Calculated properties

When a surface Ru atom (bonded to 9 Ru, and to Br of the adsorbate; level with the adsorbate-free surface's top heavy atom) beside intact adsorbed HBr on bare Ru(0001) (coverage 0.99 per nm²) is calculated with PBEsol ΔSCF on r²SCAN+rVV10 geometries (remark: at best metastable, as a reacted form is lower), the Fermi-referenced Ru 3d5/2 XPS binding energy calibrated to a single measured peak is 279.75 eV and the Ru 3d5/2 chemical shift referenced to the substrate's own Ru 3d5/2 line is -0.25 eV.

We ran r²SCAN ΔSCF on r²SCAN+rVV10 geometries on a surface Ru atom (bonded to 6 Al and 4 Ru, and to C and Pt of the adsorbate; 0.2 Å above the adsorbate-free surface's top heavy atom) beside reacted Pt(MeCp)Me3 (split into C8H12Pt (on Al and Ru), CH3 (on Al and Ru) and H (on Ru)) on bare RuAl(110) (coverage 1.00 per nm²) (remark: its lab check passed, but had no case like this; its calibration, in a metal, may not carry over; other products may be lower) and found that its Fermi-referenced Ru 3d5/2 XPS binding energy calibrated to a single measured peak is 278.99 eV.